Calculated properties

Formula	Symmetry	Case	Method	Result
monoclinic ordered In0.5Al0.5Sb	Cm	-	GGA-PBEsol	density of states within about 0.2 eV of the Fermi level 0.417 states/eV per atom; mean Fermi velocity 9.162 10⁵ m/s
Pt3TeS3Se2	P3m1	-	HSE06+D3(BJ)	density of states within about 0.2 eV of the Fermi level 0.049 states/eV per atom
rhombohedral Co3Ni	R-3m	+3% biaxial strain parallel to (0001), zero out-of-plane strain	LDA+SOC	density of states within about 0.2 eV of the Fermi level 1.243 states/eV per atom; largest spin moment on one atom 1.614 μB; largest orbital moment on one atom, in size 0.079 μB
Nb3CrC2N2	P3m1	-	MS-B86bl	density of states within about 0.2 eV of the Fermi level 0.415 states/eV per atom; spin polarisation near the Fermi level 12.68 %; largest spin moment on one atom 2.296 μB